Computed values

formula & case & theory & shortest bond length between an O atom of the adsorbate and an W atom of the surface [Å] & largest adsorption-induced change in Si-O bond length [Å] & largest adsorption-induced change in C-O bond length [Å] \\
\hline
SiPh(OMe)3 adsorbed on W(110), with half a layer of O in threefold hollows (2×1) & coverage 0.59 per nm², intact & r2SCAN+rVV10 & 2.43 & 0.042 & 0.035 \\